cubic diamond (carbon), Au_C, q = +2, S = 1/2, approximately C_3v symmetry by r2SCAN on HSE06 geometries → summed spin population Σρ(Au) 0.16 electrons, summed spin population Σρ(C) 0.84 electrons
tetragonal SrTiO3 (space group I4/mcm), Au on Ti's site, charge -2, spin 1/2, about C1 symmetry by DD-PBE0 on HSE06 geometries (remark: this charge is never the stable one; some of the distortion may be the host's own) → summed spin population Σρ(Au) 0.54 electrons, summed spin population Σρ(O) 0.36 electrons, summed spin population Σρ(Sr) -0.01 electrons, summed spin population Σρ(Ti) 0.10 electrons